Simulation summary

* tetragonal N2PtY2 (I4/mmm): DFT (r2SCAN) ε′(633 nm) -2.5, imaginary part of the dielectric constant at a wavelength of 633 nm 8.6
* tetragonal As2NiRhSr (P4/nmm): DFT (r2SCAN) ε′(633 nm) -4.5, imaginary part of the dielectric constant at a wavelength of 633 nm 16
* tetragonal Ag9Al2Sr (I41/amd): DFT (r2SCAN) ε′(633 nm) -18, imaginary part of the dielectric constant at a wavelength of 633 nm 6.4
* orthorhombic Au2Pd6Ti (Fmmm): DFT (r2SCAN) ε′(633 nm) -4.5, imaginary part of the dielectric constant at a wavelength of 633 nm 30
* tetragonal S5ScY4 (I4/mmm): DFT (r2SCAN) ε′(633 nm) -6.9, imaginary part of the dielectric constant at a wavelength of 633 nm 2.0
* monoclinic In6Sn2Zn (C2/m): DFT (r2SCAN) ε′(633 nm) -43, imaginary part of the dielectric constant at a wavelength of 633 nm 19
* La3AcRu (C2/m): DFT (r2SCAN) ε′(633 nm) -4.2, imaginary part of the dielectric constant at a wavelength of 633 nm 21
* hexagonal Ga3Rh2RuSc3 (P-62m): DFT (r2SCAN) ε′(633 nm) 5.0, imaginary part of the dielectric constant at a wavelength of 633 nm 14